Computed values

Task: estimate the DFT (r2SCAN) result for an O atom (bonded to 3 In; 3.02 Å from the defect) at an O vacancy holding two H (charge +2; as one H on metal and a hydroxyl; the missing O was bonded to 3 In and 1 Ga; nearest metals In at 2.1 Å, Ga at 2.2 Å, In at 2.2 Å, In at 2.5 Å and In at 3.4 Å) in amorphous indium-gallium oxide (3:1 In:Ga) (remark: such values missed their lab check; a learned potential made the glass).
Answer: ¹⁷O NMR quadrupolar coupling parameter C_Q 4.69 MHz and electric-field-gradient (EFG) asymmetry η 0.70

Q: What does DFT (r2SCAN) give for interstitial O near the interface of SiO2 on Si(001) (model 3) (2.4 Å into the amorphous SiO2 from interface 1, bonded to 2 Si at charge 0, bonded to 2 Si at charge -2, Fermi level at the VBM of Si, against O2 molecules) (remark: one site in one model; the defect moves or rebonds away from this site; not checked against measurements)?
A: The defect formation energy in charge state 0 is 1.19 eV.

Q: What does LAK on r2SCAN+rVV10 geometries give for 2H-WSe2 (P63/mmc) with Cl on 1.56% of the Se sites (5.0×10²⁰ cm⁻³) (bulk layered crystal, periodic array of neutral dopants, at the undoped r2SCAN+rVV10 lattice, no spin-orbit coupling) (remark: not checked against measurements)?
A: The Bloch character of the unfolded band at the Fermi energy is 71 %, the contribution of chlorine orbitals to the band on the Fermi surface (FS) is 2.5 % and the projection of the pristine host band onto the atom the dopant replaces, at the Fermi surface is 0.4 %.

Q: What does r2SCAN+rVV10 + harmonic transition-state theory on rescaled rev-vdW-DF2 geometries and vibrations give for outward B diffusion at the Ni-terminated (100) surface of δ-Ni₂Si (b<a<c axes, B at 1.9 atoms per nm², from the minimum-energy site in the 0–2.15 Å depth range to the minimum-energy site at the surface) (remark: not checked against measurements)?
A: The log10 k (k in s⁻¹) at 200 °C is -1.9, the log10 k (k in s⁻¹) at 300 °C is 0.6 and the log10 k (k in s⁻¹) at 400 °C is 2.4.

Task: estimate the DFT-PBEsol result for the band of the umbrella of CH3 bonded to N (mixed with the antisymmetric deformation of CH3 bonded to N; 10 modes per cell) at the reacting site after the step Ta(NMe2)5 → Ta(NMe2)4* + NMe2* on Ru(0001) (clean) (simulation cell of 1.0 nm²) (remark: such values missed their lab check in r2SCAN+rVV10; another conformer than in r2SCAN+rVV10; the product may have lower forms).
Answer: harmonic freq. (intensity-weighted avg.) 1364 cm^-1

Q: What does r2SCAN on HSE06 geometries give for a Be_Zr center in baddeleyite (ZrO₂) (charge -1, spin 1/2, about C1 symmetry, nucleus: O with 3 Zr at 2.12 to 2.27 Å and 1 O at 2.19 Å, with the most spin) (remark: this charge is never the stable one)?
A: The ¹⁷O NQCC is -9.70 MHz and the net spin within the atom's Voronoi cell is 0.609 electrons.

Task: estimate the DFT-PBEsol result for the band of the rock of CH2 bonded to C and Zn (one mode per cell) at the reacting site after the step O-SiMe3* + ZnEt2 → O-ZnEt* + SiMe3Et (earlier: SiMe3(NMe2) binds at O-H and loses NMe2 as HNMe2) on hydroxylated α-Al₂O₃(0001) (15.3 bridging OH/nm²) (simulation cell of 1.4 nm²) (remark: not checked against measurements; another conformer than in r2SCAN+rVV10; the product may have lower forms).
Answer: I_IR per cell (E ⊥ surface) 1.5 km/mol

Task: estimate the DFT (r2SCAN) result for a Si dangling bond (backed by two Si and one Ge, a model of the Pb1 centre) with added H near the interface of SiO2 on Si0.75Ge0.25(001) strained to Si (1.0 Å into the Si0.75Ge0.25 from interface 1) (remark: one site in one model; shallow levels aren't counted; a lower structure may be missing).
Answer: sole stable charge state within the Si₀.₇₅Ge₀.₂₅ band gap 0.00 e

Q: What does r2SCAN on HSE06 geometries give for a Na_Al center in AlN (charge +2, spin 1, about C3v symmetry, nucleus: N with 4 Al at 1.86 to 1.90 Å, 2.86 Å from the atom with the most spin, mean of 6 alike) (remark: the ground state is unsure; may be spin-contaminated)?
A: The e²Qq/h (¹⁴N) is 0.18 MHz and the net spin within the atom's Voronoi cell is 0.059 electrons.

Task: estimate the RPBE//rev-vdW-DF2 result for the reaction HfCp2(NH)* → HfCp2N* + H* on Hf/N-terminated HfN(100) (remark: an adsorbate's ring lies on the surface, and has nearly left its metal).
Answer: energy barrier for the surface reaction from the adsorbed initial state 1.87 eV

Q: What does DD-PBE0 on r2SCAN geometries give for interstitially incorporated Sb in amorphous AlN (defect charge 0, energetically preferred site of each cell, arithmetic mean over cells) (remark: not checked against measurements; a learned potential made the glass; charge or spin leaves the guest in some cells; the glass settled further in some cells)?
A: The E_sol vs. isolated Sb atom is 0.67 eV.

Task: estimate the hybrid DFT (HSE06) result for a K_Cd center in cubic CdS (F-43m) (remark: a charge may not be stable; not checked against measurements).
Answer: highest thermodynamically stable charge state 2 e

Task: estimate the ωB97X-V result for the product complex of the gas-phase silylation Ni(dmap)2 + Si2H6 → Ni(SiH3)(dmap) + SiH3OCH(CH2N(CH3)2)(CH3) (singlet; dmap: 1-dimethylamino-2-propoxide) (remark: spin-contaminated).
Answer: Si–O separation for the bond created by the reaction 1.70 Å and Mayer bond order of the Si–O bond formed in the reaction 0.93

Task: estimate the DFT (r2SCAN) result for an O atom (bonded to 2 In, 1 Ga and 1 Zn; 3.39 Å from the defect) at an O vacancy with one H 2.3 Å away (charge -1; as H on metal; the missing O was bonded to 1 In and 2 Ga; the metals nearest to the vacant site are Ga at 1.7 Å, In at 1.7 Å, Ga at 2.2 Å, Zn at 3.2 Å and In at 3.2 Å) in amorphous In-Ga-Zn oxide (In:Ga:Zn = 2:1:1) (remark: such values missed their lab check; a learned potential made the glass; it may ionize in a larger cell; metals trap two of the electrons, and in HSE06 such forms are almost never as stable as charge +1).
Answer: ¹⁷O NMR quadrupolar coupling parameter C_Q -1.89 MHz and electric-field-gradient (EFG) asymmetry η 0.57

Task: estimate the r2SCAN-D4/SMD//B3LYP-D4 result for Si-C scission of SiF₃-C₂H₅ by undissociated HF in water, modelling a low-k film before or after plasma exposure (extra explicit waters: 3, etchant: 1 M, mechanism: associative) (remark: this method missed its lab check; the change with temperature is unreliable).
Answer: log10 k (Eyring, per bond, k in s⁻¹, 80 °C, 1 M etchant) -6.1

Q: What does r2SCAN+rVV10 give for the band of the rock of CH3 bonded to Si (the highest in wavenumber of 3 such; 3 modes per cell) at the reacting site before the step O-SiMe3* + BCl3 → O-BCl2* + SiMe3Cl (earlier: SiMe3(NMe2) binds at O-H and loses NMe2 as HNMe2) on SiO₂(101) (α-cristobalite, 4.9 single silanols/nm²) (simulation cell of 1.6 nm²) (remark: such values missed their lab check in r2SCAN+rVV10)?
A: The harmonic freq. (intensity-weighted avg.) is 857 cm^-1 and the harmonic wavenumber ν̃ of the deuterated analogue (D instead of H) is 752 cm^-1.

Task: estimate the HSE06 ΔSCF result for an O atom (bonded to 2 Si at 1.59 to 1.66 Å with an angle of 167°; 2.6 Å from the defect's centre; 0.3 Å into the amorphous Si2N2O from the interface) at an O vacancy (charge 0; 0.1 Å into the Si from the interface) in a stack of Si2N2O on Si(001) (remark: atoms' shifts narrowly missed their lab check; one small model of the interface).
Answer: core-level shift (CLS) of O 1s from its mean binding energy inside the pristine (defect-free) amorphous Si₂N₂O 0.09 eV

Task: estimate the DFT (r2SCAN) result for K diffusion by exchange with a vacancy in TaC (Fm-3m) (on the Ta sublattice, in a pair with one Ta vacancy).
Answer: q_Bader(K) at the transition state 0.58 e, magnetic moment of K at the transition state 0 Bohr magnetons, relaxation volume ΔV_rel at the transition state 15.2 Å^3 and d_min(K-C) at the TS 2.36 Å

Task: estimate the non-spin-polarized r2SCAN+rVV10//rev-vdW-DF2 in VASP result for the decomposition of *CH₂CHCH to *C₂H₂ and *CH₂ over CoSi₂(110) (remark: the same calculation in rev-vdW-DF2 missed its lab check; these minima needn't be the lowest).
Answer: ΔE‡_fwd relative to the local minimum adjoining the TS on the reactant side 0.666 eV and reverse barrier from the local minimum just after the transition state 0.368 eV

Q: What does HISS give for the (Ti_Ga + V_O) complex in β-Ga₂O₃ (6 O around the Ga site (mean 2.00 Å) and 3 Ga around the O site (mean 1.87 Å), M = 0 μ_B for charge +1, 1 μ_B for charge 0) (remark: the pair isn't bound at some charges; such barriers missed their lab check, and real ones can be far lower)?
A: The Marcus electron-capture barrier, q = +1 is 0.08 eV.

Task: estimate the ωB97M-V/SMD//B3LYP-D4 result for the first transition state (TS1) for breaking the Si-N bond of the Si3N4 model cluster Si(OH)₃-NHSiH₃ with HF in water (6 further explicit waters, etchant at 1 mol/L, associative path; at this point: Si-F forms).
Answer: WBI(Si–N_leaving) 0.52, IAO partial charge of the central Si 1.87 e, IAO charge on the leaving N -0.95 e and Wiberg index of the developing Si···F bond 0.17

Q: What does r2SCAN-D4//ωB97X-D3(BJ) give for the gas-phase proton-transfer reaction Sn(CH₃)₄ + HI → Sn(CH₃)₃I + CH₄ (remark: the same calculation in ωB97M-V missed its lab check on activation energies)?
A: The singlet TS enthalpy relative to isolated reactants (T = 298 K) is 57.3 kJ mol⁻¹.

Task: estimate the PBEsol on r2SCAN geometries result for an In_Si center in NbSi₂ (P6₂22) (remark: not checked against measurements).
Answer: In impurity formation energy, referenced to bulk In and bulk Si 1.92 eV

Task: estimate the r2SCAN+rVV10 on rev-vdW-DF2 geometries result for an ordered monolayer of the thiol C18H38S (R-SH → RS* + ½ H2, R = octadecyl) on unmodified nickel (111) (packing density 4.81 molecules/nm², 1 per supercell) (remark: not checked against measurements; uncertain by about 0.2 μB).
Answer: Δμ_spin of the ferromagnetic slab (coated − uncoated) -0.4 μB per molecule